hydrogen-terminated silicon (110) with one Si-H bond per top-layer atom, etch step (*Si)(*SiH)2SiH + CF3(g) → (*Si)(*SiH)2Si• + CHF3(g) (CF3• taking H), 1.25 nm² cell by transition-state theory on HSE06-D3(BJ)//r2SCAN+rVV10 with a ωB97M-V cluster correction (remark: r2SCAN+rVV10 missed its lab check on barriers; semilocal DFT tends to lower or remove radicals' barriers) => log10 of the rate of crossing the barrier in s⁻¹ (from the gas at 1 Torr, per free site, 25 °C) 2.3, log10 of the rate of crossing the barrier in s⁻¹ (from the gas at 1 Torr, per free site, 250 °C) 2.4, log10 of the rate of crossing the barrier in s⁻¹ (from the gas at 1 Torr, per free site, 600 °C) 2.6, log10 of the rate constant of crossing the barrier in s⁻¹ (from the adsorbed state, 25 °C) 10.9
amorphous SiO2 with a surface Si-CH3 density of 4.1 nm⁻², etch step (*O)3Si(CH3) + HCl(g) → (*O)3SiCl + CH4(g) (HCl replacing CH3), at the Si that starts bonded to O at 1.62, O at 1.64, O at 1.67 and C at 1.85 Å, whose 1.85 Å bond breaks, 1.45 nm² cell by transition-state theory on HSE06-D3(BJ)//r2SCAN+rVV10 with a ωB97M-V cluster correction (remark: r2SCAN+rVV10 missed its lab check on barriers; may include the release of crowding strain; one patch of a glass that a learned potential made; one site of one small amorphous model) => log10 of the rate of crossing the barrier in s⁻¹ (from the gas at 1 Torr, per free site, 25 °C) -28.4, log10 of the rate of crossing the barrier in s⁻¹ (from the gas at 1 Torr, per free site, 250 °C) -15.1, log10 of the rate of crossing the barrier in s⁻¹ (from the gas at 1 Torr, per free site, 600 °C) -7.9, log10 of the rate constant of crossing the barrier in s⁻¹ (from the adsorbed state, 25 °C) -23.6, log10 of the rate constant of crossing the barrier in s⁻¹ (from the adsorbed state, 250 °C) -8.5, log10 of the rate constant of crossing the barrier in s⁻¹ (from the adsorbed state, 600 °C) -0.5
(100) surface of Si0.5Ge0.5 in the 2×1 reconstruction with one H at each end of every dimer, etch step (*Si)Si(OH)3 + H2O(g) → *SiH + Si(OH)4(g) (H2O breaking the last Si-Si back bond; once the site has reacted with 2 H2O), at the Si that starts bonded to O at 1.63, O at 1.64, O at 1.65 and Si at 2.36 Å, whose 2.36 Å bond breaks, 1.22 nm² cell by transition-state theory on HSE06-D3(BJ)//r2SCAN+rVV10 with a ωB97M-V cluster correction (remark: r2SCAN+rVV10 missed its lab check on barriers; one random arrangement of the alloy) => log10 of the rate of crossing the barrier in s⁻¹ (from the gas at 1 Torr, per free site, 25 °C) -17.1, log10 of the rate of crossing the barrier in s⁻¹ (from the gas at 1 Torr, per free site, 250 °C) -9.2, log10 of the rate of crossing the barrier in s⁻¹ (from the gas at 1 Torr, per free site, 600 °C) -4.8, log10 of the rate constant of crossing the barrier in s⁻¹ (from the adsorbed state, 25 °C) -13.1, log10 of the rate constant of crossing the barrier in s⁻¹ (from the adsorbed state, 250 °C) -2.6, log10 of the rate constant of crossing the barrier in s⁻¹ (from the adsorbed state, 600 °C) 3.0